DFT results

We ran DFT-HSE06 on TiDyO₃Cl [C2/m, monoclinic] (remark: 4f levels left out) and found that its calculated band gap is 4.97 eV.